Computed values

| Compound | System | Functional | Remark | Result |
|---|---|---|---|---|
| amorphous In-Zn oxide (In:Zn = 2:1) | O atom (bonded to 3 In and 1 Zn; 3.98 Å from the defect) at interstitial H (charge -1; as H on metal; nearest metals In at 1.9 Å, In at 2.0 Å, Zn at 2.9 Å, In at 3.1 Å and In at 3.1 Å) | LAK on r²SCAN geometries | such values missed their lab check; a learned potential made the glass; usually not the lowest form at this charge | quadrupole coupling C_Q of ¹⁷O -2.28 MHz |
| amorphous gallium zinc oxide with an atomic Ga:Zn ratio of 1:2 | 84 O atoms, melt-quench model no. 7, without defects | LAK on r²SCAN geometries | such values missed their lab check; a learned potential made the glass | mean size of the quadrupole coupling C_Q of ¹⁷O (over all) 3.63 MHz; mean size of the quadrupole coupling C_Q of ¹⁷O (over the 48 bonded to 3 metals) 4.31 MHz; mean size of the quadrupole coupling C_Q of ¹⁷O (over the 36 bonded to 4 metals) 2.71 MHz |